DFT results

compound & system & method & remark & result \\
\hline
monoclinic ZrO2 & Cd_Zr center, charge -1, spin 1/2, about C1 symmetry, nucleus: Zr with 7 O at 2.10 to 2.17 Å, 2.1 Å from the atom with the most spin & hybrid DFT (HSE06) & this charge is never the stable one & C_Q(⁹¹Zr) -37.2 MHz; asymmetry of the EFG tensor 0.10; local spin population from Voronoi analysis -0.018 electrons; s-orbital spin population in the atom's PAW sphere -0.003 electrons; p-orbital spin population in the atom's PAW sphere -0.001 electrons; d-orbital spin population in the atom's PAW sphere -0.013 electrons \\
interstitial Sn in amorphous Ni55W45 & initial guess: largest voids, structure relaxed, mean across sites & RPBE on r2SCAN geometries & not checked against measurements; a learned potential made the glass; other atoms move most in some hops & E_sol at the TS of the minimum-barrier hop (vs. bulk Sn) 2.54 eV \\
ZrCl2* → ZrCl* + Cl* on D0₂₃-ZrAl3(110), Al-terminated & - & RPBE//rev-vdW-DF2 & this method puts whole depositions too far uphill & surface reaction energy ΔE, each adsorbate in its own cell 0.00 eV \\
GaN & O_N–V_N, +1 charge state, S = 1/2, symmetry close to Cs & PBEsol on HSE06 geometries & - & combined contribution of all gallium atoms to the net spin magnetisation 0.61 electrons; combined contribution of all nitrogen atoms to the net spin magnetisation 0.32 electrons; combined contribution of all oxygen atoms to the net spin magnetisation 0.07 electrons \\
amorphous 3:1:2 indium-gallium-zinc oxide & In atom (with a share of the trapped electrons; neighbours O at 2.12, 2.14, 2.30 and 2.37 Å; nearest metal In at 2.87 Å; 1.69 Å from the defect) at an O vacancy with one H 4.0 Å away (charge -1; as H on metal; the missing O was bonded to 2 In and 2 Zn; the metals nearest to the vacant site are In at 1.3 Å, In at 1.7 Å, In at 2.8 Å, Zn at 3.8 Å and Ga at 3.8 Å) & LAK on r2SCAN geometries & such values missed their lab check, which had only other elements; a learned potential made the glass; metals trap two of the electrons, and in HSE06 such forms are almost never as stable as charge +1 & ¹¹⁵In nuclear quadrupole coupling constant (C_Q) 375 MHz; asymmetry η_Q of the quadrupole coupling tensor 0.52 \\
Cd-doped AlSb (F-43m, 5.4×10²⁰ cm⁻³, 3.12% of Al sites substituted) & neutral dopants in a periodic supercell, lattice constants fixed at the undoped r2SCAN+rVV10 values, without SOC & LAK on r2SCAN geometries & not checked against measurements & shift caused by doping in the lowest of the levels split from the top of the valence band -0.539 eV; spectral weight of the lowest sublevel of the split valence band edge 9 %; energy shift upon doping of the second-lowest component of the split valence band maximum 0.121 eV; VBM spectral weight (second split component from the bottom) 90 % \\
aqueous cleavage of the Si-O bond of Si(OSi(OH)3)F2-OSi(OH)3 (a cluster model of SiO2) by HF2⁻ & associative pathway, 3 additional explicit waters, etchant concentration 1 mol/L & LC-ωPBE-D3(BJ)/SMD//B3LYP-D4 & this method missed its lab check & ΔG(separated reactants → reactant complex) at 25 °C -4.5 kJ mol⁻¹; Gibbs free energy change at 25 °C from the separated reactants to transition state 1 (Si-F bond-forming step) 22.6 kJ mol⁻¹; ΔG of the first intermediate (adduct) vs. separated reactants at 25 °C -6.2 kJ mol⁻¹; Gibbs free energy of TS2 (Si–F bond formation with H transfer) relative to the separated reactants at 25 °C 20.0 kJ mol⁻¹; G(INT2, adduct) − G(separated reactants) at 25 °C -2.5 kJ mol⁻¹; relative free energy ΔG of the adduct INT3 at 25 °C with the separated reactants as reference -10.1 kJ mol⁻¹ \\
InGaZnO4 (space group R3m) doped with 3.1×10²¹ cm⁻³ Ge on 25% of the Zn sites & crystal with separate Ga and Zn layers, neutral dopants in a periodic supercell, undoped r2SCAN lattice parameters, C_s site symmetry, without SOC & HSE06 on r2SCAN geometries & not checked against measurements; the host is distorted throughout the cell & zone-folding-corrected conduction-band group velocity relative to the undoped band's, at the Fermi level that one electron per dopant would give 0.89; spectral weight of the unfolded conduction band at the hypothetical E_F for n = N_dopant 70 %; site-projected CB weight on Ge (at the filling level for 1 electron/dopant) 4.9 %; CB weight on replaced host atom (undoped, at E_F for n = N_dopant) 2.0 % \\